oxygen adlayer on a Hf(0001) slab strained by +0.7% by BEEF-vdW (Quantum ESPRESSO, free layers: 2, k points: 12, layers: 4) → O adsorption energy (θ = 1/2 → 1 ML) -5.15 eV
O/Cu/Cu/Ni(111) at +6% strain by RPA (VASP, free layers: 2, k points: 12, layers: 4) → O adsorption energy (θ = 1/2 → 1 ML) 1.07 eV
oxygen on Pt(111) at +7% strain by RPA (GPAW, free layers: 2, k points: 12, layers: 4) → O adsorption energy (θ = 1/2 → 1 ML) -0.53 eV
O/Pt/Pt/Pd(111) at +4% strain by HSE06 (our DFT code, free layers: 3, layers: 6) → O adsorption energy (θ = 1/2 → 1 ML) 0.22 eV